Computed values

Compound & System & Method & Remark & Result \\
\hline
a-InGaZnO$_4$ (6.9 OH/nm²) & I atom (bonded to Si; accepting an H bond from O) of intact adsorbed SiH2I2, surface concentration Γ = 0.86 nm⁻² & HSE06 ΔSCF on r2SCAN+rVV10 geometries & its lab check passed, but had no case like this; one small patch, and a learned potential made the glass; the surface is metastable, as it has a lower form; at best metastable, as a reacted form is lower & iodine 3d5/2 ionisation energy referred to the adsorbate-free surface's vacuum level after calibration against a single measured line 625.47 eV \\
a-SiO$_2$ (4.1 OH/nm²) & reaction Ru(tmm)(CO)3 → Ru(tmm)(CO)2* + CO (Ru(tmm)(CO)3 = tricarbonyl(trimethylenemethane)ruthenium) at a full inhibitor layer of CF3COOH (bound by CF3COOH + OH* → C2O2F3* + H2O; 3.4 per nm²), less one molecule per cell,, A = 1.45 nm², P = 10 Pa & transition-state theory on ωB97M-V//r2SCAN+rVV10 & not checked against measurements; an unconfirmed saddle; one patch of a glass that a learned potential made; the slab has a lower form; with estimated vibrations & common logarithm of the forward reaction rate coefficient (per second, from the adsorbed state) at 250 °C -4.6 \\